First-principles data

Q: What does HSE06 give for the (110) facet of LaScAgGa in F-43m, cubic (thickness t = 5.1 Å)?
A: The ionization potential (IP) is 2.83 eV.

Task: estimate the optPBE-vdW result for a F(i)[0] center in LiBaP in P6_3/mmc, hexagonal (24-atom cell, chemical potentials of the pure elements).
Answer: formation energy -3.97 eV

Task: estimate the PBEsol result for the (100) facet of IrCo7Ni2 in C2/m, monoclinic (thickness t = 18.7 Å).
Answer: density of electronic states g(E) within roughly 0.2 eV on either side of the Fermi level 1.268 states/eV per atom, spin polarization near EF -56.97 % and maximum site-projected spin moment 1.895 μ_B

Task: estimate the OFR2 result for Ti4Ag3Au5 in Imm2, orthorhombic.
Answer: density of electronic states g(E) within roughly 0.4 eV on either side of the Fermi level 0.436 states/eV per atom

Task: estimate the rVV10 result for the (100) facet of RuCo4Ni2 in I4mm, tetragonal (thickness t = 6.3 Å) (remark: doubtful: the cells may differ in a second way, such as a distortion that only some of them made, so their differences needn't come from the stated change).
Answer: density of electronic states g(E) within roughly 0.2 eV on either side of the Fermi level 1.332 states/eV per atom, spin polarization near EF -44.79 % and maximum site-projected spin moment 1.861 μ_B

Q: What does PBEsol give for CaLaAgSe3 in P2_1/m, monoclinic?
A: The Debye temperature from elastic constants is 213.5 K.

Task: estimate the PBEsol result for Au substituting for Zn (next to 4 Ag and 8 Zn) in Ag4Zn5 in I4/mmm (1 in 15).
Answer: substitutional energy -0.22 eV

Task: estimate the LDA result for Sn substituting for In (next to 4 As) in In5AlP4As2 in P-4m2 (1 in 20).
Answer: calculated largest eigenvalue gap in the neighborhood of the Fermi level 0.211 eV and calculated energy gap between occupied and unoccupied states 0.000 eV